Computed values

* pristine (100) surface of TiN, H2 adsorbed on a full inhibitor layer of aniline (bound by aniline → C6H6N* + ½ H2; 4.5 per nm²), 1.78 nm² cell: RPBE//r2SCAN+rVV10 (remark: r2SCAN+rVV10 missed its lab check on layers' densities and losses) adsorption energy for molecular (undissociated) adsorption, negative if favorable 0.23 eV
* clean (110) facet of Mo, MoOCl4 adsorbed on a full inhibitor layer of butanal (bound by butanal → C4H7O* + ½ H2; 5.9 per nm²), 1.54 nm² cell: optB88-vdW//r2SCAN+rVV10 (remark: not checked against measurements; the adsorbed precursor is ionized, so this holds only at about one per cell) adsorption energy for molecular (undissociated) adsorption, negative if favorable -1.91 eV
* amorphous TiO2 with 4.1 OH per nm², MoCl5 adsorbed on a full inhibitor layer of 3-hexyne (bound by hexyne + H* → C6H11*; 2.7 per nm²), 1.46 nm² cell: HSE06-D3(BJ)//r2SCAN+rVV10 (remark: not checked against measurements; one patch of a glass that a learned potential made) adsorption energy for molecular (undissociated) adsorption, negative if favorable -1.31 eV
* a-SiO₂ with an OH site density of 4.1 sites/nm², methoxo(methyl)bis(methylcyclopentadienyl)hafnium adsorbed on a full inhibitor layer of butylphosphonic acid (bound by BuPO3H2 + OH* → PC4H10O3* + H2O; 3.4 per nm²), 1.45 nm² cell: HSE06-D3(BJ)//r2SCAN+rVV10 (remark: not checked against measurements; one patch of a glass that a learned potential made; the slab has a lower form) adsorption energy for molecular (undissociated) adsorption, negative if favorable -1.05 eV
* bare W(110), Mo(C6H6)2 adsorbed on a full inhibitor layer of acetic acid (bound by AcOH → C2H3O2* + ½ H2; 7.4 per nm²), less one molecule per cell,, 1.48 nm² cell: rev-vdW-DF2//r2SCAN+rVV10 (remark: not checked against measurements; a structure isn't fully relaxed) adsorption energy for molecular (undissociated) adsorption, negative if favorable -0.31 eV
* amorphous Al2O3 with 7.2 OH per nm², HfCl4 adsorbed on a full inhibitor layer of acetylacetone (enol) (bound by Hacac + OH* → C5H7O2* + H2O; 3.6 per nm²), 1.11 nm² cell: ωB97M-V//r2SCAN+rVV10 (remark: not checked against measurements; one patch of a glass that a learned potential made; the slab has a lower form) adsorption energy for molecular (undissociated) adsorption, negative if favorable -1.74 eV
* β-Si₃N₄(0001) with 6.0 OH/nm² and 6.0 NH/nm², bis(cyclopentadienyl)dimethylhafnium adsorbed, 1.50 nm² cell: optB88-vdW//r2SCAN+rVV10 (remark: not checked against measurements; the slab has a lower form) adsorption energy for molecular (undissociated) adsorption, negative if favorable -0.80 eV
* clean (0001) facet of Ru, tetrakis(dimethylamido)hafnium adsorbed on a full inhibitor layer of bis(dimethylamino)dimethylsilane (bound by SiMe2(NMe2)2 → SiC6H17N2* + ½ H2; 1.9 per nm²), less one molecule per cell,, 1.57 nm² cell: optB88-vdW//r2SCAN+rVV10 (remark: not checked against measurements) adsorption energy for molecular (undissociated) adsorption, negative if favorable -1.35 eV
* a-HfO₂ with an OH site density of 6.7 sites/nm², (cyclopentadienyl)tris(dimethylamido)hafnium adsorbed on a full inhibitor layer of butylphosphonic acid (bound by BuPO3H2 + OH* → PC4H10O3* + H2O; 3.3 per nm²), less one molecule per cell,, 1.19 nm² cell: rev-vdW-DF2//r2SCAN+rVV10 (remark: not checked against measurements; one patch of a glass that a learned potential made) adsorption energy for molecular (undissociated) adsorption, negative if favorable -1.06 eV
* a-Ta₂O₅ with an OH site density of 4.7 sites/nm², dichlorobis(cyclopentadienyl)hafnium adsorbed, 1.27 nm² cell: ωB97M-V//r2SCAN+rVV10 (remark: not checked against measurements; one patch of a glass that a learned potential made; the slab has a lower form) adsorption energy for molecular (undissociated) adsorption, negative if favorable -1.60 eV
* Cu₂O(100) surface bearing 5.6 bridging OH groups per nm², representing the native oxide of copper, HfCl4 adsorbed on a full inhibitor layer of (dimethylamino)trimethylsilane (bound by SiMe3(NMe2) + H* → SiC3H9* + C2H7N; 2.8 per nm²), less one molecule per cell,, 1.43 nm² cell: r2SCAN+rVV10 (remark: not checked against measurements; includes a rearrangement of the surface) adsorption energy for molecular (undissociated) adsorption, negative if favorable -1.72 eV